## Si(100)-(2×1) with every dimer capped by one NH₂ and one H, the NH₂ groups aligned on one side of the row, surface N atom (bonded to 2 H and Si, and to Hf of the adsorbate; 0.1 Å above the adsorbate-free surface's top heavy atom) beside the adsorbed product of the step N-H* + HfCl4 → N-HfCl3* + HCl, adsorbed at a surface density of 0.85 × 10¹⁴ per cm²
r2SCAN+rVV10 results
remark: the product may have lower forms
interatomic distance between bonded N and H atoms: 1.02 Å
interatomic distance between bonded N and Si atoms: 1.83 Å
d(N–Hf_ads): 2.35 Å